Calculated properties

InAs0.375P0.625/Ge0.875Sn0.125 heterojunction grown on In0.375Ga0.625As(110); HSE06 + spin-orbit coupling (remark: this method failed a lab check: barrier for electrons); conduction band lineup (Ge0.875Sn0.125 measured from InAs0.375P0.625) -0.173 eV